Computed values

Q: What does HISS+SOC give for the (100) face of Au<sub>2</sub>Zn<sub>2</sub>In (space group #127) (11.7 Å thick film)?
A: The calculated band gap is 0.00 eV.